Al5IrLaPt (space group Imm2, #44) was studied in r2SCAN meta-GGA, where its ΔH_f equals -0.92 eV/atom.
MnMoO6Ra2 (space group Fm-3m, #225) was studied in r2SCAN+U, where its ΔH_f equals -2.58 eV/atom.
Within r2SCAN meta-GGA, CdF12Fr2Zn3 (space group R-3m, #166) is found to have a ΔH_f of -2.43 eV/atom.
Cu2Ga3Ti2 (space group Cmcm, #63) was studied in r2SCAN meta-GGA, where its ΔH_f equals -0.34 eV/atom.
Ge2LaPd (space group Immm, #71) was studied in r2SCAN meta-GGA, where its ΔH_f equals -0.85 eV/atom.
Ti5Ir6Ga (space group Immm) was studied in r2SCAN meta-GGA, where its ΔH_f equals -0.93 eV/atom.
C20H10Cl2N2 (space group C2/c, #15) was studied in r2SCAN+rVV10, where its ΔH_f equals 0.02 eV/atom.
Within r2SCAN meta-GGA, Cd2CsF7Li2 (space group Imm2, #44) is found to have a ΔH_f of -2.74 eV/atom.
Within r2SCAN meta-GGA, Fe9ScTi2 (space group R-3m, #166) is found to have a ΔH_f of -0.13 eV/atom.
Br5Cl6Sb (space group P-1, #2) was studied in r2SCAN+rVV10, where its ΔH_f equals -0.48 eV/atom.
CoLa6Te2 (space group P-62m, #189) was studied in r2SCAN+rVV10, where its ΔH_f equals -0.81 eV/atom.
Ca2Pd5Zn5 (space group Pmmm, #47) was studied in r2SCAN meta-GGA, where its ΔH_f equals -0.62 eV/atom.
Within r2SCAN meta-GGA, Cu4Si2Zr3 (space group P-62m, #189) is found to have a ΔH_f of -0.56 eV/atom.
Within r2SCAN+rVV10, Cr3KMn2Te8 (space group C2/m, #12) is found to have a ΔH_f of -0.56 eV/atom.
Within r2SCAN meta-GGA, Hf2Zr4Sn3C3 (space group C2/c) is found to have a ΔH_f of -0.86 eV/atom.
Within r2SCAN meta-GGA, CuHf6Pd (space group I4/mmm, #139) is found to have a ΔH_f of -0.21 eV/atom.